- Mn on a Si site at the Si-terminated NiSi₂(111)/O-terminated α-quartz SiO₂(0001) coincidence interface, interfacial solute density of one atom per 0.88 nm², 7:4 surface cells in coincidence at 19.1°, SiO₂ side strained by 2.4% and 2.4%: RPBE (remark: not checked against measurements; an idealized interface, with no sites tried inside the SiO2; the partner has distorted) energy of the solute at its most stable segregation site minus that on a substitutional site in bulk NiSi₂ 0.23 eV
- S substituting for Ni at the metastable form of the coincidence interface of Si-terminated NiSi2(111) with N-terminated TiN(111), Ni replaced by a solute atom 1.7 Å from the interface, coverage one solute per 0.88 nm², 7 and 12 surface cells matched, relative rotation 10.9°, TiN strained -2.8% and -2.8%: r2SCAN (remark: not checked against measurements; an idealized interface, with no sites tried inside the TiN; the clean interface may be only metastable) bulk-to-segregation-site energy difference for the solute, substitutional in bulk NiSi₂ as reference (negative = exothermic segregation) -3.19 eV